First-principles data

tetragonal CaAlIn₅ [P4/mmm]; PET-MAD-S 1.6 (machine-learned potential); c44: 2.30 GPa; Poisson's ratio (Voigt–Reuss–Hill average): 0.442; vL (polycrystal): 2.771 km s⁻¹; polycrystalline shear wave velocity: 0.895 km s⁻¹; θD^el: 103.1 K